ferroelectric orthorhombic (Pca2_1) Hf₀.₅Zr₀.₅O₂(001) sandwiched between RuAl(110) electrodes under short-circuit conditions, 8 cation planes thick, ordered alloy, CsCl-type RuAl strained to fit the film, abrupt single-domain model, polarization counted from cubic fluorite, with 1/2 O added and 1/2 H added for each outermost cation at its top interface, polarized toward the top interface, planes counted from the interface that the polarization points away from by r²SCAN+rVV10 (remark: not checked against measurements) => out-of-plane polar cation-anion offset in cation plane 8 0.30 Å